Calculations on interstitial N at the Si-terminated CoSi₂(111)–Ta-terminated WC-type TaN(0001) coincidence boundary (lowest-energy interstitial position, area per solute 0.86 nm², commensurate at 7:12 surface cells, twist angle of 10.9°, in-plane strains of -2.2% and -2.2% in TaN) with r²SCAN (remark: not checked against measurements; an idealized interface, with no sites tried inside the TaN) yield a segregation energy, E_seg, with the solute at an interstitial site in bulk CoSi₂ as reference (negative for attraction) of -2.54 eV.
Calculations on interstitial O at the Σ9 (221)[1-10] symmetric tilt grain boundary in fluorite CoSi2 (Γ = 1/1.27 atoms/nm²) with RPBE (remark: not checked against measurements) yield a most negative segregation energy from an interstitial site in bulk CoSi₂ (negative if segregation is favoured) of -1.25 eV.